DFT results

a single Ru adatom on Cu(111) with Ir in a quarter of its top layer by transition-state theory on r2SCAN+rVV10 (remark: not checked against measurements; the added element's arrangement is assumed; the prefactor is assumed, and may be tenfold off) → kex per path, adatom ↔ surface atom (T = 25 °C) 5.5e-08 s⁻¹, kex per path, adatom ↔ surface atom (T = 100 °C) 0.00047 s⁻¹, kex per path, adatom ↔ surface atom (T = 250 °C) 14 s⁻¹, kex per path, adatom ↔ surface atom (T = 400 °C) 4200 s⁻¹